First-principles data

Compound & Case & Functional & Remark & Activation barrier from the separately adsorbed reactants [eV] \\
\hline
surface reaction CuCl(ads) + H(ads) → Cu(ads) + HCl(ads) on Cu(111) & - & r2SCAN+rVV10//rev-vdW-DF2 & the same calculation in rev-vdW-DF2 missed its lab check; only an estimate, as no saddle converged; the top lies below the separated reactants or products & 1.51 \\
IrCl(CO)$_3$* + Si* → Ir(CO)$_3$* + SiCl* step on the (111) surface of Ir & - & r2SCAN+rVV10//rev-vdW-DF2 & the same calculation in rev-vdW-DF2 missed its lab check & 0.55 \\
reaction Ru(C2H5)Cp(CO)2* + O* → Ru(C2H4)Cp(CO)2* + OH* on Ru(0001) precovered with 5.0 O per nm² & in-plane cell area 1.59 nm² & optB88-vdW//rev-vdW-DF2 & the same calculation in rev-vdW-DF2 missed its lab check on clean surfaces' barriers & 1.73 \\
the reaction H2O* + I* → HI* + OH* on Co(0001) & - & rev-vdW-DF2 & this method missed its lab check & 1.59 \\
Co(TMEDA)Cl$_2$* conversion to Co(TMEDA)Cl* by reaction with Al(C$_2$H$_5$)$_2$* (by-product Al(C$_2$H$_5$)$_2$Cl*) on the Al/Co-terminated CoAl(110) slab & tmeda: tetramethylethylenediamine & rev-vdW-DF2 & this method missed its lab check; only an estimate, as no saddle converged & 0.41 \\
AlH(CH$_3$)$_2$Cl* + Cu* → Al(CH$_3$)$_2$Cl* + CuH* on Al-terminated θ-CuAl$_2$(001) & - & r2SCAN+rVV10//rev-vdW-DF2 & the same calculation in rev-vdW-DF2 missed its lab check; an adsorbate has partly split; the surface itself rearranges & 0.44 \\
the reaction MoBr2* + H* → MoBr* + HBr* on Si-terminated Mo3Si(110) & - & RPBE//rev-vdW-DF2 & - & 1.00 \\
Mo(110) surface reaction step MoO$_2$F$_2$(s) + Si(CH$_3$)$_3$(s) → MoO$_2$F(s) + SiF(CH$_3$)$_3$(s), with (s) denoting an adsorbed surface species & - & r2SCAN+rVV10//rev-vdW-DF2 & the same calculation in rev-vdW-DF2 missed its lab check; a lower minimum lies just before the saddle; only an estimate, as no saddle converged; further bonds break past the saddle & 1.45 \\
Al(C2H5)2 + TiI4 → Al(C2H5)2I + TiI3 reaction with all species adsorbed on Al-terminated Al3Ti(110) & - & optB88-vdW//rev-vdW-DF2 & the same calculation in rev-vdW-DF2 missed its lab check; the saddle is only one stage's, and another may be higher; DFT didn't follow the whole path & 0.19 \\
CH$_2$C* + O* → CHC* + OH* step on the (211) surface of Rh & - & optB88-vdW//rev-vdW-DF2 & the same calculation in rev-vdW-DF2 missed its lab check & 1.18 \\
formation of TiBr$_3$* and HBr* from TiBr$_4$* and H* on the silicon-terminated TiSi(210) surface (indexed with b < c < a) & - & optB88-vdW//rev-vdW-DF2 & the same calculation in rev-vdW-DF2 missed its lab check; the barrier may be too low, as DFT didn't follow the whole path & 1.73 \\
elementary step Ni(CH$_2$CHCH$_2$)* + H* → Ni* + CH$_3$CHCH$_2$* on NiSi$_2$(111) with Si termination & - & r2SCAN+rVV10//rev-vdW-DF2 & the same calculation in rev-vdW-DF2 missed its lab check; the saddle is only one stage's, and another may be higher; DFT didn't follow the whole path & 2.29 \\
the reaction Ni(Me-amd)* + O* → Ni* + CH3NC(CH3)(O)NCH3* on Ni(111) & Me-amd: N,N'-dimethylacetamidinate & r2SCAN+rVV10//rev-vdW-DF2 & the same calculation in rev-vdW-DF2 missed its lab check & 1.74 \\
surface step SiCH3* + H* → CH4* + Si* over Ni/Si-terminated NiSi(111) & - & RPBE//rev-vdW-DF2 & - & 2.28 \\
RhCl(CO)$_2$ + AlH$_2$ → Rh(CO)$_2$ + AlH$_2$Cl reaction with all species adsorbed on Al/Rh-terminated RhAl(110) & - & optB88-vdW//rev-vdW-DF2 & the same calculation in rev-vdW-DF2 missed its lab check; the saddle is only one stage's, and another may be higher; DFT didn't follow the whole path; the saddle is mainly another motion than the bond's breaking & 0.27 \\
the reaction N(CH3)2* + CH3OH* → HN(CH3)2* + CH3O* on W(110) & - & rev-vdW-DF2 & this method missed its lab check & 0.46 \\
Langmuir–Hinshelwood step NH$_3$* + O* → NH$_2$* + OH* on the Al-terminated (110) face of γ-TiAl & - & rev-vdW-DF2 & this method missed its lab check; the surface itself rearranges; a lower minimum lies just before the saddle & 1.20 \\
reaction of adsorbed MoOCl$_4$ with adsorbed Si to form adsorbed MoOCl$_3$ and adsorbed SiCl on the Si-terminated (112) surface of MoSi$_2$ in the tetragonal structure & - & optB88-vdW//rev-vdW-DF2 & the same calculation in rev-vdW-DF2 missed its lab check; the surface itself rearranges & 0.62 \\